DFT results

We ran r2SCAN+rVV10 on Sc2NdNa3Te6 (C2/m) and found that its cell volume per atom is 29.9 Å³ per atom. We ran r2SCAN+rVV10 on ordered Hg0.4Cd0.4Zn0.2Te (I-4m2) and found that its cell volume per atom is 33.3 Å³ per atom. We ran r2SCAN on ordered Ag2Te0.5Se2.5 (I4/m) and found that its cell volume per atom is 21.9 Å³ per atom. When a random solid solution of Bi1.5Y0.5Ir2O7 (Fd-3m) is calculated with r2SCAN, the cell volume per atom is 12.4 Å³ per atom. When a random solid solution of Sr0.892Ba0.108O (Fm-3m) is calculated with r2SCAN, the cell volume per atom is 17.6 Å³ per atom. We ran r2SCAN+rVV10 on PaOIBr (R3m) and found that its cell volume per atom is 25.4 Å³ per atom. When ZrCuF6 (P-1) is calculated with r2SCAN, the cell volume per atom is 14.3 Å³ per atom. When a random solid solution of WS0.133Te1.867 (P63/mmc) is calculated with r2SCAN+rVV10, the cell volume per atom is 25.3 Å³ per atom.